Simulation summary

Formula	Space group	Case	Theory	Remark	Result
cubic Lu4OsFe6Ge6	No. 229	-	DFT-PBE	-	volume 15.6 Å³ per atom
monoclinic GeSi3	No. 12	-	HSE06@PBE	-	theoretical band gap E_g 1.09 eV
PbBrI	-	two-dimensional (2D) nanosheet	HSE06@PBE	doubtful	IP 7.21 eV
hexagonal TiSeTe	No. 186	-	PBE+D3(BJ)	doubtful	electronic density of states near the Fermi level (within about 0.2 eV) 0.462 states/eV per atom
Ge5SiN8	Pm	-2% uniaxial strain along [001]	DFT-PBE	-	volume 12.2 Å³ per atom
rhombohedral Ga2AlInO6	No. 146	-	DFT-PBE	-	bulk modulus B 185 GPa
rhombohedral VWCN	No. 160	+2% axial strain in the [0001] direction	DFT-r2SCAN	-	⟨ε_⊥⟩ -0.448 %
monoclinic Pt3NiSi4	No. 11	-	PET-OMat-S (machine-learned potential)	without LO-TO splitting	ω_max(Γ) 411 cm⁻¹
monoclinic La2VOs2B2	No. 15	-	DFT-PBE	-	net magnetization 0.00 μB per atom
tetragonal HfVO4	No. 119	spin-paired calculation	DFT-PBEsol	doubtful	electronic density of states near the Fermi level (within about 0.4 eV) 0.603 states/eV per atom
cubic WN2	No. 227	+4.5% axial strain in the [001] direction	DFT-PBE	without LO-TO splitting	ω_max(Γ) 1196 cm⁻¹
monoclinic CdZnV2O7	No. 5	(001) biaxial strain, ε = +0.75%	DFT (LDA)	-	longest Zn bond length in the first coordination shell 2.129 angstrom; relative change in the (001) interplanar spacing -0.884 %
YTiO3	P63/mmc	-	DFT-PBE	-	E_f -3.20 eV atom⁻¹
tetragonal FePdNi2	No. 123	-	PET-OMat-S (machine-learned potential)	-	G_Hill 83.75 GPa; modulus of elasticity (Hill average) 215.4 GPa; elastic constant C11 238.3 GPa; elastic constant C12 132.2 GPa; elastic constant C13 133.8 GPa; elastic constant C33 231.4 GPa
monoclinic Mo4Se5S3	No. 8	-0.5% axial strain in the [010] direction	GFN1-xTB (tight binding)	-	electron effective mass 0.94 m_e
NiSnO2Cl2	-	two-dimensional (2D) nanosheet, uniaxial ε = +1.5% along the shortest lattice translation	rSCAN	-	maximum atom-resolved spin moment 1.609 Bohr magnetons
Y3Sc3InN7	R3m	+0.75% biaxial strain in the (0001) plane	DFT-PBEsol	-	theoretical band gap E_g 0.25 eV
monoclinic Ni3Al4	No. 12	-2% axial strain in the [010] direction	DFT-PBE	-	electronic density of states near the Fermi level (within about 0.2 eV) 0.480 states/eV per atom
GeSi7	Cm	started as Cm	DFT (LDA)	doubtful: it includes the strain energy of another functional's geometry	E_f 0.01 eV atom⁻¹
tetragonal WReO6	No. 123	pressurized to 3 GPa	DFT-PBEsol	-	electronic density of states near the Fermi level (within about 0.2 eV) 0.163 states/eV per atom
rhombohedral In8P7As	No. 146	-3.6% axial strain in the [0001] direction	DFT-r2SCAN	-	⟨ε_⊥⟩ 0.984 %
tetragonal B4Sb2AsP	No. 111	-	DFT-PBE	-	E_f 0.18 eV atom⁻¹
rhombohedral ZrNbCN	No. 160	+3% axial strain in the [11-20] direction	DFT-PBEsol	-	lattice parameter along the a axis 3.194 angstrom; lattice parameter c 15.53 angstrom; crystal density 7.495 g/cc; avg. NN distance r_NN 2.227 angstrom; shortest Nb–neighbor distance in the first coordination shell 2.201 angstrom; longest Nb bond length in the first coordination shell 2.278 angstrom
antiperovskite Co3SnC	Pm-3m	-	DFT (LDA)	-	theoretical band gap E_g 0.00 eV